| Compound | Space group | System | observed | Method | Remark | Result |
|---|---|---|---|---|---|---|
| Ba2Au2CS | P-6m2 | - | - | GGA-PBEsol | - | energy of formation -0.21 eV/atom |
| HfTi2Nb3N6 | C2/m | ε_[001] = +2%, uniaxial | - | SevenNet-0 (machine-learned potential) | - | volume 10.8 Å³/atom |
| GeMoCS | P-6m2 | - | - | PW91 | doubtful: it includes the strain energy of another functional's geometry | energy of formation 0.32 eV/atom |
| GaAlSb2 | Cm | - | - | PET-MAD-S 1.6 (machine-learned potential) | - | lowest optical phonon at the zone centre (negative if imaginary) 48.33 cm⁻¹ |
| Mg2Zn3O5 | Cm | - | - | SevenNet-0 (machine-learned potential) | without LO-TO splitting | top optical phonon 553 cm-1 |
| WSnS3Te | P21/m | - | - | r2SCAN+rVV10 | - | volume 23.3 Å³/atom |
| BiRuO3 | R3c | - | - | GGA-PBEsol | - | volume 11.8 Å³/atom |
| Hg2BeSeTe2 | I-4m2 | - | - | SevenNet-l3i5 (machine-learned potential) | - | shear modulus (Hill average) 15.36 GPa; Young's modulus (Hill average) 41.34 GPa; elastic constant C11 68.12 GPa; elastic constant C12 25.54 GPa; elastic constant C13 38.04 GPa; elastic constant C33 62.17 GPa |
| Ta7NbC8 | C2/m | - | - | GGA-PBEsol | - | calculated band gap 0.00 eV |
| HgZn3Se2Te2 | Pmm2 | (001) in-plane biaxial strain of +1% | - | r²SCAN | - | energy relative to the unstrained cell 0.952 meV/atom; mean in-plane stress, positive in tension 0.596 GPa |
| Ta5P6 | P6_3/mcm | - | - | GGA-PBE | - | density of states within about 0.4 eV of the Fermi level 0.418 states/eV per atom |
| La2PbSnO6 | R-3 | ε_[11-20] = +2.4%, uniaxial | - | HSE06@PBE | - | calculated smallest direct gap 4.194 eV |
| SnGeSb4Te8 | P1 | - | - | GGA-PBE | - | energy of formation -0.07 eV/atom |
| K2CdSiSe4 | I-4 | under uniaxial strain of +1.5% in the [110] direction, other dimensions fixed | - | PET-OMAD-S (machine-learned potential) | - | lowest optical phonon at the zone centre (negative if imaginary) 31.78 cm⁻¹ |
| BiScO3 | R-3c | - | - | WC | - | calculated band gap 1.94 eV |
| TaHfC2 | P-6m2 | - | - | r²SCAN | - | volume 12.5 Å³/atom |
| InB2N2P | Imm2 | - | - | GGA-PBE | - | density of states within about 0.2 eV of the Fermi level 0.084 states/eV per atom |
| CdZnSSe | P3m1 | - | - | GGA-PBEsol | - | volume 23.4 Å³/atom |
| GeSn3Si2N8 | C2 | - | - | SevenNet-l3i5 (machine-learned potential) | - | volume 12.9 Å³/atom |
| Sn2Ge5Si | Fmm2 | - | - | GGA-PBEsol | - | density 5.174 g/cm³; mean distance to the nearest neighbour 2.491 Å |
| AgCo2Al6 | P4/mmm | external pressure of 4 GPa | - | GGA-PBE | - | calculated band gap 0.00 eV |
| γ-CuBr | - | (111) in-plane biaxial strain of +2% | unstrained CuBr (zinc blende, F-43m): band gap = 3.05 eV (298 K) | GFN1-xTB (tight binding) | - | calculated smallest direct gap 2.144 eV |
| HgPNI2 | Amm2 | external pressure of 3 GPa | - | HSE06@PBE | - | calculated smallest direct gap 1.660 eV |
| Nb4MoN5 | R-3m | external pressure of 5 GPa | - | r²SCAN | - | volume 10.5 Å³/atom |